DFT results

At the r²SCAN+rVV10 level, PbSiO4 [I41/amd] shows a volume of 11.6 Å³ per atom.
According to DFT (r2SCAN), RbInMo8O16 [P-1] has a volume of 13.8 Å³ per atom.
According to DFT (r2SCAN), Ta4Nb4NiBeSi2 [P4] has a shear modulus of 122 GPa and a Young's modulus of 305 GPa.
According to DFT (r2SCAN), Cu2NiGe (001) [Pmmn] (no spin) has a surface energy of 1.32 J/m².
At the DFT (r2SCAN) level, Be2GeSiN4 [Pc] shows a density of 4.14 g/cm³, an energy above competing phases of 3 meV/atom and a cohesive energy of 5.49 eV/atom.
According to DFT (r2SCAN), CoReN2 [P-6] has a shear modulus of 113 GPa and a Young's modulus of 295 GPa.
According to r²SCAN+rVV10, La [C2/m] (remark: the magnetic order is undecided) has a largest atomic moment of 0.12 μB, a magnetisation of 0.00 T, a size of the spin polarisation at Fermi level of 0.00 % and a lead of parallel spins over the best other order of -1.1 meV per magnetic atom.
According to DFT (r2SCAN), Zn8(NH2)3(OH)2F11 [P1] has a hole self-trapping energy of 1.04 eV and a depth of the self-trapped hole's level of 2.38 eV.